First-principles data

HSE06+D3 gives O3Sn2 (R-3) a computed bandgap of 3.1 eV. DFT-HSE06 gives Ag4AsClSe4 (P4/n) a computed bandgap of 1.3 eV.